HSE06 predicts that the (100) surface of Ga3Al2As5 (I-4m2) (8.0 Å film) has a surface energy γ of 0.72 J/m2.
HSE06 gives a Mg$_4$PtPdGe$_2$(11$\bar{2}$0) slab (P$\bar{6}$m2) (film thickness 10.9 Å) (remark: doubtful: it includes the strain energy of another functional's geometry) a surface energy γ of 0.95 J/m2.
r²SCAN gives the (100) surface of LaSnO (P4/nmm) (6.1 Å film) a surface energy γ of 0.65 J/m2.
PBEsol predicts that an Ag$_8$P(110) slab (I4/mmm) (film thickness 12.1 Å) has a surface energy γ of 1.18 J/m2.
EAM (force field) predicts that the (100) surface of WPtAu (P4/nmm) (6.9 Å film) has a surface energy γ of 2.09 J/m2.
r²SCAN+SOC gives a Cu$_2$SiTe$_3$(100) slab (Imm2) (film thickness 6.3 Å) (remark: doubtful: it includes the strain energy of another functional's geometry) a surface energy γ of 0.30 J/m2.
PBEsol gives a MnAl$_6$Si$_2$(10$\bar{1}$0) slab (P$\bar{6}$2m) (film thickness 11.8 Å) a surface energy γ of 1.09 J/m2.
r²SCAN gives a Ti$_6$CoCu(100) slab (I4/mmm) (film thickness 4.2 Å) a surface energy γ of 1.80 J/m2.